Calculated properties

## IrAsI (P3m1)
DFT-PBE results
density of states within about 0.2 eV of the Fermi level: 0.451 states/eV per atom
mean Fermi velocity: 5.610 10⁵ m/s

## R8 germanium, neutral lattice vacancy (site 1 of 2), 32-atom simulation cell
DFT-PBEsol results
density of states within about 0.4 eV of the Fermi level: 0.243 states/eV per atom